Calculated properties

compound & symmetry & theory & result \\
\hline
BeCaNaF5 & #15 & r2SCAN & principal EFG component V_zz at the Na site -1.89 ×10²¹ V/m²; EFG asymmetry parameter η at the Na site 0.93; abs(C_Q) for Na 4.75 MHz; highest Na NQR frequency 2.70 MHz; principal EFG component V_zz at the Ca site -3.91 ×10²¹ V/m²; EFG asymmetry parameter η at the Ca site 0.31 \\
Al5O8 & P63mc & r2SCAN & electronic DOS at the Fermi energy 0.34 per eV per atom \\
BiCaNaBr6 & #163 & r2SCAN+rVV10 shifted to the HSE06 gap & n_∞ 1.99; clamped-ion dielectric permittivity ε(∞) 3.97; refractive index at 589 nm 2.07; long-wavelength Δn 0.026; optical anisotropy Δn (589 nm) 0.029; Abbe number 17 \\
PtCo7 & #225 & r2SCAN + spin-orbit coupling & orbital moment of Pt for a-axis magnetisation 0.071 μB \\
Ba5GaI5 & C2/m & r2SCAN+rVV10 & stiffness matrix element C46 1.0 GPa \\
Pd2DyGe & #62 & r2SCAN & plasma energy 2.34 eV; rms band velocity at the Fermi level 3.49 ×10⁵ m/s; product of electrical resistivity ρ and carrier mean free path λ 34.1 ×10⁻¹⁶ Ω m²; lowest free-carrier plasma energy 1.92 eV; maximum plasma energy ħω_p 2.75 eV; ρ_0λ along the best axis 25.2 ×10⁻¹⁶ Ω m² \\
Cu2PtPd & #123 & r2SCAN & ρλ along the worst axis 8.74 ×10⁻¹⁶ Ω m² \\
BiRhDy & #189 & r2SCAN & L* value 72; colour parameter a* 3; b* coordinate in CIELAB colour space -3; chroma (C*_ab) 4 \\
VAmS3 & #62 & r2SCAN & on-site magnetic moment m_Am 6.11 μB; on-site magnetic moment m_V 1.57 μB \\
Ti2Si & P63/mmc & r2SCAN & net spin moment 0.00 Bohr magnetons per atom \\
PtFeMo2 & #47 & r2SCAN + spin-orbit coupling & magneto-crystalline anisotropy energy density K_MCA 2.16 MJ/m³; magnetocrystalline anisotropy energy 0.78 meV per magnetic atom \\
Pt2SnSi & Pmmn & r2SCAN & electronic density of states N(E_F) with SO coupling 0.32 per eV per atom \\
Pd2LaGeSi & #107 & r2SCAN & ρλ along the worst axis 15.4 ×10⁻¹⁶ Ω m² \\
Pd3RhAs2 & #72 & r2SCAN & L* value 75; colour parameter a* 1; b* coordinate in CIELAB colour space 2; chroma (C*_ab) 2 \\
La2FeAuC & P4/mmm & r2SCAN & width of the energy range where the principal components of Re ε differ in sign 0.00 eV; average interband ε₂ between 800 and 2500 nm 26 \\
Zn3HfSc & #63 & r2SCAN & Sc 3d electron count per atom (filled states) 2.2; band center ε_3d − E_F of occupied Sc states -1.62 eV; Hf 5d electron count per atom (filled states) 3.4; band center ε_5d − E_F of occupied Hf states -1.67 eV; Zn 3d electron count per atom (filled states) 9.9; band center ε_3d − E_F of occupied Zn states -7.30 eV \\